Simulation summary

Q: What does DFT-PBEsol give for Ge1 Sn1 Te2 (space group Cm)?
A: The ΔH_f is -0.2 eV per atom.

Q: What does DFT-PBE give for FeGaAl2 (space group P42/mnm)?
A: The ΔH_f is -0.3 eV per atom.

Q: What does SevenNet-0 (machine-learned potential) give for aluminum antimonide (AlSb) (space group P6_3/mmc)?
A: The ΔH_f is 0.0 eV per atom.
In experiments on AlSb (F-43m), the formation enthalpy is -12.034 kcal/mol (298 K).

Q: What does DFT (LDA) give for Br1 Cs1 I1 Tl1 (space group P4/mmm)?
A: The ΔH_f is -1.4 eV per atom.